formula	system	functional	distance between Mn and its 4 nearest N neighbours [angstrom]	stretching force constant between manganese and each of its 4 nearest nitrogen atoms [eV/Å²]
wurtzite gallium mononitride	Mn(Ga), net charge: +2, number of unpaired electrons: 2	DFT-r2SCAN	1.82	11.8